Simulation summary

Task: estimate the r²SCAN with a full core hole result for an O atom (neighbours Ga at 1.90 Å (which has 5 O), In at 2.05 Å (6 O), In at 2.07 Å (6 O)) in a-InGaZnO (In:Ga:Zn = 2:1:1) (quenched structure 8, no defects, broadening of 1 eV, energy axis shifted so the ZnO peak matches experiment) (remark: not checked against measurements; a learned potential made the glass).
Answer: peak cross-section of the O K-edge absorption (1st of 2 peaks) 0.81 Mb and peak cross-section of the O K-edge absorption (2nd of 2 peaks) 1.02 Mb

Task: estimate the optB88-vdW//rev-vdW-DF2 result for OH adsorbed on Mo(110) precovered with 5.3 I per nm² (1.12 nm² cell) (remark: the same calculation in rev-vdW-DF2 missed its lab check on clean surfaces; the layer rearranges into a higher form than its reference, and a lower one may exist).
Answer: formation energy (against H2O(g) and H2(g)) -1.02 eV and change in adsorption energy from the clean surface (positive if weaker) 0.44 eV

Task: estimate the RPBE//r²SCAN+rVV10 result for the reaction Ga-O-H* + SiCl4 → Ga-O-SiCl3* + HCl (next cycle's ligand exchange; following O-H* + GaMe3 → O-GaMe2* + CH4 and then O-GaMe2* + H2O → O-GaMe(OH)* + CH4 and then O-GaMe(OH)* + H2O → O-Ga(OH)2* + CH4; the grafted Ga is bonded to one O and one OH of the surface) on (101)-oriented alpha-cristobalite SiO2 with a silanol number of 4.9 OH/nm2 (all single silanols) (1.63 nm² supercell) (remark: r2SCAN+rVV10 missed its lab check on barriers; a lower path may exist; the saddle covers only part of the step; the starting surface has a lower form).
Answer: activation barrier (from the adsorbed state) 0.35 eV, transition-state energy (relative to the separated reactants) 0.58 eV, reverse barrier (from the adsorbed products) 0.82 eV and overall barrier (largest rise from any state to a later one, desorption included) 0.58 eV

Task: estimate the hybrid DFT (HSE06) result for a substitutional La impurity at the Zr site neighboring a substitutional Sr impurity at the Hf site in hafnium zirconium oxide HfZrO4 (#7) (polar orthorhombic phase, Hf and Zr in alternate (001) planes, charge 0, spin 1/2, about C1 symmetry, nucleus: Hf with 7 O at 2.06 to 2.23 Å, 3.19 Å from the atom with the most spin) (remark: the defect's images may have set the spin's place).
Answer: net spin on the atom (in its Voronoi cell) -0.006 electrons and net d spin on the atom (in its PAW sphere) -0.007 electrons

Q: What does hybrid DFT (HSE06) give for Au on Si's site next to Sb on Si's site in diamond cubic Si (Fd-3m) (charge -1, spin 1/2, about Cs symmetry, nucleus: Si with 4 Si at 2.36 to 2.37 Å, 5.89 Å from the atom with the most spin, mean of 2 alike)?
A: The net spin on the atom (in its Voronoi cell) is 0.035 electrons, the net s spin on the atom (in its PAW sphere) is 0.004 electrons, the net p spin on the atom (in its PAW sphere) is 0.013 electrons and the net d spin on the atom (in its PAW sphere) is 0.001 electrons.

Task: estimate the optB88-vdW//rev-vdW-DF2 result for the reaction MoCl5* + SiCl3* → MoCl4* + SiCl4* on Si-terminated Mo5Si3(110) (remark: this method puts whole depositions too far uphill; a bond is so stretched that an adsorbate may be little more than its pieces).
Answer: reaction energy (each species adsorbed separately) 0.39 eV

Q: What does DFT (r2SCAN) give for Gd-doped polar orthorhombic Hf0.5Zr0.5O2 (Pca2₁) with Gd on 12.5% of cation sites and charge-compensating vacancies on 3.12% of O sites (Hf14Zr14Gd4O62 SQS supercell, one configuration, matched to the polar phase's (001) plane at +2% biaxial strain, own lowest-energy orientation) (remark: not checked against measurements)?
A: The shortest edge of the pseudocubic cell is 5.046 Å, the middle edge of the pseudocubic cell is 5.200 Å and the longest edge of the pseudocubic cell is 5.391 Å.

Q: What does DFT (PBEsol) give for random substitution of aluminum by niobium in cubic NiAl intermetallic (#221) (starting from ferromagnetic order, with defects on 24% of aluminum positions, or 11.8 out of 100 sites in the crystal)?
A: The typical distance from Nb to the nearest Nb is 2.87 Å, the typical distance from Nb to the nearest Al is 2.86 Å, the typical distance from Nb to the nearest Ni is 2.53 Å, the typical distance from Al to the nearest Al is 2.82 Å, the typical distance from Al to the nearest Ni is 2.45 Å and the typical distance from Ni to the nearest Ni is 2.77 Å.

Task: estimate the PBEsol on rescaled r²SCAN geometries result for a freestanding (111) thin film (t = 1.19 nm) of cubic Au (#225) (5 atomic layers thick, top surface covered by an ordered hydrogen overlayer at 6.8 atoms nm⁻²) (remark: this method missed its lab check on elements' work functions).
Answer: work function (mean of the top and bottom faces) 5.17 eV

Task: estimate the DFT (r2SCAN) result for cubic beryllium telluride BeTe (#216) (stretched along [100], otherwise unconstrained) (remark: past the first instability in r2SCAN).
Answer: transverse strain (perpendicular to the load and to [010], at 30% tensile strain) -3.6 %, transverse strain (perpendicular to the load and to [010], at 32.5% tensile strain) -3.6 %, transverse strain (perpendicular to the load and to [010], at 35% tensile strain) -3.5 %, transverse strain (perpendicular to the load and to [010], at 37.5% tensile strain) -3.5 %, transverse strain (perpendicular to the load and to [010], at 40% tensile strain) -3.3 % and transverse strain (perpendicular to the load and to [010], at 42.5% tensile strain) -3.2 %

Task: estimate the DFT (r2SCAN) result for cleavage fracture on (11-20) planes in hexagonal Sc (#194) (cut across the 1.67 Å interlayer gap) (remark: a lower, probably false magnetic state was set aside).
Answer: traction (at a rigid opening of 0.15 Å) 4.86 GPa, traction (at a rigid opening of 0.3 Å) 8.24 GPa, traction (at a rigid opening of 0.45 Å) 10.3 GPa, traction (at a rigid opening of 0.6 Å) 11.5 GPa, traction (at a rigid opening of 0.8 Å) 12.1 GPa and traction (at a rigid opening of 0.9 Å) 12.2 GPa

Q: What does LAK on r²SCAN geometries give for an In atom (bonded to 6 O at 2.02 to 2.49 Å) in amorphous In2O3 (a-In2O3) (melt-quench model no. 6, without defects) (remark: such values missed their lab check, which had only other elements; a learned potential made the glass)?
A: The quadrupole coupling C_Q of ¹¹⁵In is -302 MHz.

Q: What does HSE06 on r²SCAN geometries give for an In atom (bonded to 5 O; 3.66 Å from the defect) at an O vacancy (charge 0; the missing O was bonded to 3 In; nearest metals In at 2.1 Å, In at 2.2 Å, In at 2.8 Å, In at 3.6 Å and In at 3.6 Å) in a-InGaZnO (In:Ga:Zn = 10:1:1) (remark: such values missed their lab check, which had only other elements; a learned potential made the glass; it may ionize in a larger cell; includes a lasting rearrangement of the glass)?
A: The quadrupole coupling C_Q of ¹¹⁵In is -142 MHz.

Q: What does rev-vdW-DF2 give for Al(CH3)2* → Al(CH3)* + CH3* on the Al/Co-terminated CoAl(110) surface with 14.3 preadsorbed Al atoms/nm² (surface cell area 0.91 nm²) (remark: this method missed its lab check on clean surfaces' barriers; no saddle, as the path falls straight to the products; the top lies below the separated reactants or products)?
A: The energy of the proposed path's top above the separately adsorbed products is 0.98 eV.

Task: estimate the r²SCAN+rVV10 on rescaled r²SCAN geometries result for the bound vacancy–sulfur pair in cubic Ta (#229) (remark: not checked against measurements).
Answer: log10 of the vacancies per host atom needed to trap half of the S (100 °C) -37.4, log10 of the vacancies per host atom needed to trap half of the S (400 °C) -21.3 and log10 of the vacancies per host atom needed to trap half of the S (800 °C) -13.8

Q: What does DFT (r2SCAN) give for an O atom (bonded to 1 In and 3 Zn; 3.44 Å from the defect) at an O vacancy (charge 0; the missing O was bonded to 1 In and 3 Zn; nearest metals Zn at 1.8 Å, Zn at 1.9 Å, In at 2.2 Å, Zn at 2.8 Å and Zn at 3.4 Å) in amorphous In-Zn-O with In:Zn = 1:3 (remark: such values missed their lab check; a learned potential made the glass)?
A: The quadrupole coupling C_Q of ¹⁷O is 0.88 MHz and the field-gradient asymmetry η is 0.86.

Q: What does transition-state theory on r²SCAN+rVV10 with PBEsol's prefactor give for a single In adatom on the Rh(111) surface (remark: this method missed its lab check on barriers; the slab's magnetism may be an artefact)?
A: The rate per path of hopping in the easiest direction (25 °C) is 5.2e+10 s⁻¹.

Q: What does transition-state theory on rev-vdW-DF2//r²SCAN+rVV10 give for the reaction SiH2(NEt2)2 → SiH2(NEt2)* + NEt2* (dissociative adsorption) on bare wurtzite ZnO(10-10) (1.34 nm² cell) (remark: r2SCAN+rVV10 missed its lab check on barriers; a higher saddle may lie on the way; crowded by its periodic images; the saddle may be that of another motion)?
A: The log10 of the rate constant of crossing the barrier in s⁻¹ (from the adsorbed state, 100 °C) is 1.5, the log10 of the rate constant of crossing the barrier in s⁻¹ (from the adsorbed state, 200 °C) is 4.0, the log10 of the rate constant of crossing the barrier in s⁻¹ (from the adsorbed state, 300 °C) is 5.6 and the log10 of the rate constant of crossing the barrier in s⁻¹ (from the adsorbed state, 400 °C) is 6.7.

Q: What does DFT (r2SCAN) give for a Ga atom (bonded to 4 O; 3.81 Å from the defect) at an O vacancy holding one H (charge +1; as H on metal; the missing O was bonded to 2 Ga and 1 Zn; nearest metals Ga at 1.8 Å, Zn at 2.1 Å, Ga at 2.7 Å, Ga at 3.6 Å and Ga at 3.6 Å) in amorphous Ga-Zn-O with Ga:Zn = 2:1 (remark: not checked against measurements; a learned potential made the glass; without the cell's charged background, about 0.2 eV higher per unit of positive charge; with the core hole its sign may differ)?
A: The initial-state Ga 1s binding-energy shift (relative to its element's mean in the defect-free film) is -0.23 eV and the initial-state Ga 1s binding-energy shift (relative to the same atom without the defect) is 0.12 eV.

Task: estimate the result of a collision-limit estimate on ωB97M(2)//PBE0-D3(BJ) for the gas-phase reaction TiCpCl3 → TiCpCl2 + Cl (remark: not checked against measurements).
Answer: log10 of an upper bound on the high-pressure rate constant in s⁻¹ (200 °C) -22.5, log10 of an upper bound on the high-pressure rate constant in s⁻¹ (300 °C) -15.7 and log10 of an upper bound on the high-pressure rate constant in s⁻¹ (400 °C) -10.8

Q: What does rev-vdW-DF2//r²SCAN+rVV10 give for the reaction NH3(g) + CH3* → NH2* + CH4(g) (exchange with a surface group; the molecule's H atom bonds to the surface group's C atom, and the rest of the molecule stays on the surface) at a surface Ga atom on biaxially strained (−1.5%) GaN(0001) with H termination outside the reaction site (H coverage of 3/4 monolayer, adjacent Ga-H group, surface supercell of 1.02 nm²) (remark: not checked against measurements)?
A: The activation barrier (from the adsorbed state) is 1.45 eV, the transition-state energy (relative to the separated reactants) is -0.29 eV and the reverse barrier (from the adsorbed products) is 0.23 eV.

Q: What does HSE06 on r²SCAN geometries give for an O atom (bonded to 3 Ga; 3.64 Å from the defect) at interstitial H (charge +1; as a hydroxyl; nearest metals Ga at 2.4 Å, Ga at 2.4 Å, Ga at 2.8 Å, Ga at 3.0 Å and Ga at 3.3 Å) in amorphous Ga2O3 (a-Ga2O3) (remark: such values missed their lab check; a learned potential made the glass)?
A: The quadrupole coupling C_Q of ¹⁷O is 6.93 MHz.

Task: estimate the HSE06 on r²SCAN geometries result for a Zn atom (bonded to 3 O and 1 H; to 4 O without the defect; 1.69 Å from the defect) at an O vacancy with one H 2.1 Å away (charge -1; as H on metal; the missing O was bonded to 1 Ga and 3 Zn; the metals nearest to the vacant site are Ga at 1.5 Å, Zn at 1.7 Å, Zn at 1.8 Å, Zn at 2.0 Å and Zn at 3.3 Å) in amorphous In-Ga-Zn oxide (In:Ga:Zn = 1:1:2) (remark: such values missed their lab check; a learned potential made the glass; it may ionize in a larger cell; metals trap two of the electrons, and in HSE06 such forms are almost never as stable as charge +1).
Answer: quadrupole coupling C_Q of ⁶⁷Zn -10.6 MHz

Q: What does HISS give for In substituting for Hf near the a-HfO2/a-In3GaZn2O8 interface (site in the amorphous In3GaZn2O8 film, 0.0 Å off interface 1, CN = 6 (O)) (remark: one site in one model; a metastable level in HSE06; the same calculation in HSE06 missed its lab check)?
A: The transition level above valence band of amorphous In3GaZn2O8 (0/-1) is 1.13 eV.